MgZn₃SSe₃(112̄0) slab [P3m1], 6.0 Å thick layer | PET-MAD-S 1.6 (machine-learned potential) | surface energy: 0.44 J/m²
HgZnSeTe [P4̄m2], gold dopant on a zinc site (AuZn) (next to 4 Se), 1 of 8 replaced | r2SCAN (remark: doubtful: the moment doesn't fit the electron count, so bands are partly filled on this k-mesh) | net spin moment of the cell: 0.852 μB | largest spin moment on one atom: 0.169 μB
In₂Ga₂S₅Se(1 0 0) slab [C2], 13.9 Å thick layer | LDA (remark: doubtful: the cells may differ in a second way, such as a distortion that only some of them made, so their differences needn't come from the stated change) | electron affinity: 5.39 eV
AgCu2 [P-3m1], (11-20) surface, 4.0 Å film | SG4 | surface energy: 1.50 J/m²
NiAgCu2Al6 [P3m1], Au substituting for Ni, 1 in 4 | r2SCAN+rVV10 (remark: doubtful: it includes the strain energy of another functional's geometry) | substitution energy: 1.08 eV
Sn₂PbTeO₄Br₂ [Amm2] | PBEsol | volume: 19.2 Å³ per atom
Sc₃CoZn₂ [P4/mmm] | PBEsol | net moment: 0.06 μB per atom
Zr₂TiTe₆ [C2/m] | r2SCAN+rVV10 | volume: 29.8 Å³ per atom
Pt₃Ni₇(1 0 0) slab [C2/m], 12.8 Å thick layer | PET-OMat-S (machine-learned potential) | surface energy: 2.16 J/m²
Ca2Pt4CuGe3 [P-4m2], neutral Cu-on-Ge antisite (4-fold site), 30-atom cell | r2SCAN | mean outward shift of the defect site's first shell of neighbours: 0.054 Å | largest shift of a host atom: 0.154 Å
In₂Ga₃AlAs₆ [Pmm2], neutral antisite indium on the aluminum sublattice (InAl), 48-atom supercell, elemental reference states | r2SCAN | defect formation energy: 0.56 eV
Zr2Ir2NiCuAl2 [P-4m2], neutral Ir-on-Al antisite, 32-atom cell | HSEsol | density of states within about 0.4 eV of the Fermi level: 0.436 states/eV per atom
BaLaRu₂Ge₂ [P4mm], silver dopant on a ruthenium site (AgRu), 1 of 8 replaced | r2SCAN | density of states within about 0.4 eV of the Fermi level: 0.652 states/eV per atom
TaAu₂ [Cmmm] | PBEsol | bulk modulus: 218 GPa
YbCu₂ [P6₃/mmc], neutral antisite copper on the ytterbium sublattice (CuYb), 36 atoms/cell | PBEsol (remark: doubtful: the average over energy may be far from the value at the Fermi level itself, and can even change the other way) | density of states within about 0.4 eV of the Fermi level: 2.787 states/eV per atom
corundum-type In₂O₃(0001) slab, 4.9 Å thick layer | HLE17 | electron affinity: 4.89 eV [measured: In2O3 (Ia-3): electron affinity = 4.5 eV]